Simulation summary

- Nb on Ru's site in amorphous Ru50Ta50, mean over sites: PBEsol on r2SCAN geometries (remark: the same calculation in r2SCAN missed its lab check; a learned potential made the glass; only 2 sites gave a value; sites were chosen for an easy hop of the host's atom) activation energy of the vacancy hop relative to Ru's own (barrier difference less binding) -0.51 eV